First-principles data

crystal, case, functional, remark, "infrared intensity gained (per cell, as that of one line of the same height) [km/mol]"
α-cristobalite SiO2(101) surface with 4.9 single silanol groups per nm², "gain peak (mostly the bend of CH bonded to two C) in the infrared difference spectrum (after less before, reacting groups only, field normal to the surface, 20 cm-1 line width) of the step O-H* + SiPh(OMe)3 → O-SiPh(OMe)2* + MeOH, simulation cell of 1.6 nm²", r²SCAN+rVV10, not checked against measurements; the product may have lower forms, 7.3
clean Si(111)-2×2 with adatoms, "gain peak (mostly the Si-H stretch of SiH bonded to four Si) in the infrared difference spectrum (after less before, reacting groups only, field normal to the surface, 20 cm-1 line width) of the step PH3(g) → PH2* + H* (at an adatom and the nearest rest atom (bare Si and bare Si)), simulation cell of 1.5 nm²", r²SCAN+rVV10, "not checked against measurements; this method's intensities are noisy on Si and Ge, and weak ones by twofold or more; the product may have lower forms", 50